Q: What does optB88-vdW give for Mo8CrW (space group P-1) (remark: doubtful: it includes the strain energy of another functional's geometry)?
A: The formation energy referenced to the I4/m phases of Mo4Cr and Mo4W is 5.964 meV atom⁻¹.